First-principles data

compound & space group & case & theory & least direct gap by G0W0 from HSE06 with spin-orbit coupling [eV] & excess of the least direct gap over the band gap by G0W0 from HSE06 with spin-orbit coupling [eV] \\
\hline
HgZn$_2$Te$_3$ & #9 & start: HSE06 & G0W0@HSE06 (with r²SCAN's spin-orbit coupling added) & 1.52 & 0.00 \\